- ScPb2TaO6 (space group Pmm2): LAK calculated band gap 3.11 eV
- TiSnS4 (space group I-4), +1.5% uniaxial strain along [001]: GW (G0W0@PBE) calculated band gap 2.06 eV
- ZrSiO4 (space group Cmmm), on the lattice of ZrGeO4: HSE06@PBE calculated band gap 3.26 eV [experimental value: unstrained ZrSiO4 (phase not stated): band gap = 6.5 eV]
- Ti5S8 (space group C2/m), -1.2% biaxial strain in the (001) plane: TPSS calculated band gap 0.00 eV
- cinnabar (HgS) (space group P3221): LDA calculated band gap 1.09 eV [experimental value: band gap = 2.0 eV (α (cinnabar, hexagonal))]
- Cd3Y2In3 (space group P-6m2), in the Mg3Y2In3 lattice: LDA calculated band gap 0.00 eV
- MnN (space group I-4m2): PBE calculated band gap 0.00 eV
- Sn5SeTe4 (space group I4/mmm): rev-vdW-DF2 calculated band gap 0.00 eV
- InGaTe2 (space group P-6m2): PBE0@PBE calculated band gap 1.21 eV
- Mo6SbTe8 (space group R-3): PBEsol calculated band gap 0.00 eV
- In3Ga3N4As2 (space group P3m1), ε_biax = +0.5% in the (10-10) plane: WC calculated band gap 0.00 eV
- In2GaSe2S2 (space group P3m1): LDA calculated band gap 0.00 eV
- AgNO2 (space group Imm2), -1.2% uniaxial strain along [100]: r2SCAN+D4 calculated band gap 1.30 eV
- high quartz (SiO2): rev-vdW-DF2 calculated band gap 5.52 eV [experimental value: SiO2 (amorphous, fused silica): band gap = 9.0 eV (298 K)]
- CaSn3O4, sheet: SCAN calculated band gap 2.15 eV
- NbW2ReS8 (space group Pmm2), ε_biax = -2.4% in the (010) plane: LDA calculated band gap 0.00 eV